Simulation summary

We ran r2SCAN on HSE06 geometries on Ca incorporated on the Ga sublattice next to Fe incorporated on the Ga sublattice in wurtzite GaN in P63mc, #186 (charge 0, spin 2, about Cs symmetry, nucleus: Fe with 4 N at 1.82 to 1.95 Å, part of the defect and with the most spin) (remark: transition-metal guests' couplings missed their lab check; the orbital term is left out, and may be large) and found that its ⁵⁷Fe Fermi contact coupling is -9.88 MHz and its ⁵⁷Fe dipolar hyperfine parameter A_dip (A∥ = A_iso + 2A_dip) is -1.65 MHz.

We ran PBEsol on HSE06 geometries on Fe incorporated on the Hf sublattice in ZrHfO4 in Pc, #7 (polar orthorhombic phase, Hf and Zr in alternate (001) planes, charge +1, spin 5/2, about C1 symmetry, nucleus: Fe with 6 O at 1.86 to 2.16 Å, part of the defect and with the most spin) (remark: transition-metal guests' couplings missed their lab check; a lower, rearranged state exists; not a gapped ground state in this method; the orbital term is left out, and may be large) and found that its ⁵⁷Fe Fermi contact coupling is -10.4 MHz and its ⁵⁷Fe dipolar hyperfine parameter A_dip (A∥ = A_iso + 2A_dip) is 2.93 MHz.

We ran PBEsol on HSE06 geometries on Fe incorporated on the Si sublattice in zinc blende SiC (3C polytype, charge 0, spin 2, about C3v symmetry, nucleus: Fe with 4 C at 1.97 to 1.99 Å, part of the defect and with the most spin) (remark: transition-metal guests' couplings missed their lab check; may be spin-contaminated; the orbital term is left out, and may be large) and found that its ⁵⁷Fe Fermi contact coupling is -7.33 MHz and its ⁵⁷Fe dipolar hyperfine parameter A_dip (A∥ = A_iso + 2A_dip) is -1.96 MHz.

We ran r2SCAN on HSE06 geometries on Fe on Mg's site in MgO in Fm-3m (charge +1, spin 5/2, about Oh symmetry, nucleus: Fe with 6 O at 2.05 Å, part of the defect and with the most spin) (remark: transition-metal guests' couplings missed their lab check; the orbital term is left out, and may be large) and found that its ⁵⁷Fe Fermi contact coupling is -16.6 MHz and its ⁵⁷Fe dipolar hyperfine parameter A_dip (A∥ = A_iso + 2A_dip) is 0.00 MHz.

When Fe on In's site in zinc-blende InP in F-43m (charge -1, spin 2, about D2d symmetry, nucleus: Fe with 4 P at 2.43 Å, part of the defect and with the most spin) is calculated with HSE (remark: transition-metal guests' couplings missed their lab check; the orbital term is left out, and may be large), the ⁵⁷Fe Fermi contact coupling is -10.4 MHz and the ⁵⁷Fe dipolar hyperfine parameter A_dip (A∥ = A_iso + 2A_dip) is 5.42 MHz.

We ran DD-PBE0 on HSE06 geometries on substitutional Fe in cubic C in Fd-3m, #227 (charge -1, spin 1/2, about C3v symmetry, nucleus: Fe with 4 C at 1.75 Å, part of the defect and with the most spin) (remark: transition-metal guests' couplings missed their lab check; the orbital term is left out, and may be large) and found that its ⁵⁷Fe Fermi contact coupling is 0.04 MHz and its ⁵⁷Fe dipolar hyperfine parameter A_dip (A∥ = A_iso + 2A_dip) is 21.7 MHz.